Computed values

formula	space group	case	method	remark	E_f [eV]
Au₅Ag₄Zn₄	P1̄	V_Au× (next to 8 Au and 4 Zn), 26-atom cell, μ_i = μ_i(pure element)	HSE06	doubtful: it includes the strain energy of another functional's geometry	0.49